Computed values

CdGeK2O4 (I-4) by DFT (r2SCAN) => formation energy per atom -1.76 eV atom⁻¹
CeO6Te2 (P2_1/c) by DFT (r2SCAN) => formation energy per atom -1.95 eV atom⁻¹